Al₃GaIn₂As₆ (P3m1, No. 156), neutral Al vacancy (site 1 of 3), supercell of 36 atoms
functional: DFT-PBEsol
remark: doubtful
net μ_spin per cell: 0.333 Bohr magnetons
highest spin magnetic moment among all atomic sites: 0.029 Bohr magnetons

NaMnO₄ (sodium permanganate) (P2₁/c, No. 14), Mn-site Cr, 1/4 substitution
functional: DFT-r2SCAN
net μ_spin per cell: 1 Bohr magnetons
highest spin magnetic moment among all atomic sites: 0.644 Bohr magnetons

ordered Hf₀.₂₅Zr₀.₇₅O₂ (I-42m, No. 121), neutral Li at an interstitial site, supercell of 24 atoms
functional: DFT-r2SCAN
net μ_spin per cell: 1 Bohr magnetons
highest spin magnetic moment among all atomic sites: 0.148 Bohr magnetons
50th-percentile optical transition energy: 2.336 eV

cubic perovskite strontium metasilicate, Si-site Re, 1/8 substitution
functional: LMBJ
net μ_spin per cell: 3 Bohr magnetons
highest spin magnetic moment among all atomic sites: 2.439 Bohr magnetons